Computed values

When BaCo₂SbAsO₈ (R3, rhombohedral) is calculated with r2SCAN meta-GGA, the max. atomic spin moment m_s is 2.676 μ_B. When BeVCrO4 (P21/c) is calculated with PBE+U, the max. atomic spin moment m_s is 2.940 μ_B. When Ni₃SO₆ (R3, rhombohedral) (-0.75% biaxial strain parallel to (0001)) is calculated with LDA+U (remark: not the ground state), the max. atomic spin moment m_s is 1.694 μ_B. We ran PBEsol+U on Mn2GeMoO7 (Cm) and found that its max. atomic spin moment m_s is 4.548 μ_B. When AgNi2F7 (C2/c) is calculated with r2SCAN meta-GGA, the max. atomic spin moment m_s is 1.620 μ_B. We ran r2SCAN meta-GGA on Mn₉CdZn₂O₁₆ (C2, monoclinic) and found that its max. atomic spin moment m_s is 4.420 μ_B. We ran HSE06 hybrid DFT on an ultrathin sheet of VS₂ (vanadium(IV) sulfide) (-1.2% equibiaxial in-plane strain) (remark: doubtful) and found that its max. atomic spin moment m_s is 0.935 μ_B. We ran PBE+U on Li₂V₃O₇ (Fmmm, orthorhombic) and found that its max. atomic spin moment m_s is 1.070 μ_B.